Cs2NaCO3F in C2 was studied in r2SCAN meta-GGA, where its net spin moment equals 0.00 μB per atom.
Within HSE06 hybrid DFT, Sr3In2O5F2 in I4/mmm is found to have a calculated minimum direct band gap of 4.56 eV.
SrRaNBr in R-3m was studied in HSE06 hybrid DFT, where its calculated band-gap energy equals 2.15 eV.
Ga5Rh4Fe in P4/mmm was studied in r2SCAN meta-GGA, where its maximum local magnetic moment equals 2.43 Bohr magnetons, its saturation magnetisation μ_0M_s equals 0.00 T, its modulus of the electron spin polarization P(EF) equals 0.00 % and its energy change from FM to the most stable non-FM ordering equals -78 meV per magnetic atom.